When KC2O2 in C2/m (on the lattice of RbC2O2) is calculated with DFT-PBEsol, the mean distance to the nearest neighbour is 1.576 Å and the mean distance from the K site to its 6 nearest neighbours is 2.886 Å.
We ran DFT-r2SCAN on AlB2N3 in I-4m2 (+2.25% biaxial strain in the (110) plane, other dimensions held) and found that its mean distance to the nearest neighbour is 1.674 Å, its shortest distance from N to its first shell of neighbours is 1.637 Å and its longest distance from N to its first shell of neighbours is 1.644 Å.